First-principles data

Crystal  Space group  Method  Remark  Enthalpy of mixing ΔH_mix from the Imm2 end members CuSi2P3 and AgSi2P3 [meV atom⁻¹]
AgCuSi4P6  Cm  DFT-HSE06  doubtful: it includes the strain energy of another functional's geometry  8.232